Task: estimate the PET-OMat-S (machine-learned potential) result for LaCuSi in P63/mmc.
Answer: formation enthalpy -0.62 eV/atom

Task: estimate the mBJ result for orthorhombic Ga2N4SnZn in Pmm2, #25.
Answer: electron effective mass m* 0.16 m_e

Task: estimate the PBEsol result for tetragonal Au2ReTi3 in P4/mmm, #123.
Answer: electronic density of states near the Fermi level (within about 0.2 eV) 0.820 states/eV per atom, spin polarization near the Fermi level 10.93 %, isotropic shear modulus μ (Hill approximation) 65.36 GPa, E_VRH 174.7 GPa, elastic stiffness c11 274.8 GPa and elastic stiffness c12 132.0 GPa

Task: estimate the r2SCAN result for orthorhombic Ba6Ca2SrZn3 in Cmm2, #35 (+3% (001) biaxial strain, out-of-plane dimension fixed).
Answer: mean nearest-neighbour distance 3.572 Å, shortest Ca nearest-neighbour distance 3.258 Å and distance from Ca to its farthest first-shell neighbor 3.376 Å

Task: estimate the r2SCAN result for monoclinic mercuric molybdate in C2/c, #15 (+2.4% (100) biaxial strain, out-of-plane dimension fixed).
Answer: ε(0) 11.5

Q: What does AM05 give for trigonal Cd3Hg2MgTe6 in P3m1, #156 (remark: doubtful: it includes the strain energy of another functional's geometry)?
A: The formation enthalpy is -0.38 eV/atom.

Task: estimate the MS2 result for tetragonal CoGa5Y in P4/mmm, #123.
Answer: formation enthalpy -0.51 eV/atom

Task: estimate the HSE06 result for rhombohedral H6OsTh in R-3m, #166 (biaxially strained by +3% in the (10-10) plane).
Answer: theoretical E_g^dir 3.553 eV